Computed values

Compound  Symmetry  Case  Method  Remark  Result
TbCuGe  No. 186  -  SevenNet-0 (machine-learned potential)  -  mean atomic volume 19.2 Å³/atom
SrCaAuN  Cmcm  (110) surface, 10.8 Å film  PBEsol+D3(BJ)  doubtful: the gap is so narrow that the bands may be crossed or inverted  calculated direct gap E_g,dir 0.182 eV
Ti7PtAg4  C2/m  -  DFT (LDA)  doubtful  magnetic moment per atom 0.21 μ_B/atom
Sn4OF6 (001)  No. 19  thickness t = 8.0 Å  HISS+SOC  -  conduction band minimum below the vacuum level 1.81 eV
WPd3 (100)  No. 139  thickness t = 7.7 Å  WC  -  vacuum work function 4.89 eV
Sr3CaZn2  P4mm  (110) surface, 10.9 Å film  SOGGA  -  electronic density of states near the Fermi level (within about 0.2 eV) 1.014 states/eV per atom
NbRu5Al4  No. 123  -  rev-vdW-DF2  -  electronic density of states near the Fermi level (within about 0.2 eV) 0.610 states/eV per atom
Y2IrNi3  No. 166  V_Ir (q = 0) defect, vs. pure elements, 24 atoms/cell  SevenNet-0 (machine-learned potential)  -  E_f 2.20 eV
TiTaMo2  No. 123  Nb_Ta defect, site fraction 1/8  r2SCAN+SOC  -  substitution energy 0.09 eV
NiCu2Al2  Cm  (010) surface, 7.1 Å film  HISS  doubtful: it includes the strain energy of another functional's geometry  specific surface energy 1.80 J m⁻²
Y2VAsO8  No. 119  -  PET-OMat-S+D3(BJ) (machine-learned potential)  -  compression modulus 132 GPa
Co2WGe2  No. 69  -  hybrid DFT (HSE06)  -  mean atomic volume 13.1 Å³/atom